MgO [Fm-3m], Fe dopant on a Mg site (Fe_{Mg}), charge -1, spin 3/2, about D2h symmetry, nucleus: Mg with 6 O at 2.01 to 2.11 Å, 4.23 Å from the atom with the most spin, mean of 2 alike by r2SCAN on HSE06 geometries => e²qQ/h for ²⁵Mg -4.81 MHz, Voronoi spin population of the atom 0.003 electrons